DFT results

r2SCAN + SOC run on C36H26N8 (#2) finished: r2SCAN+SOC band gap = 1.97 eV
r2SCAN shifted to the HSE06 gap run on SnIn2O5 (#62) finished: n(0) = 2.01, ε_∞ = 4.06, real part of the complex refractive index at 589 nm = 2.08, double refraction at long wavelengths = 0.033, birefringence Δn at 589 nm = 0.033, threshold energy for direct absorption of 1 per micrometer = 3.04 eV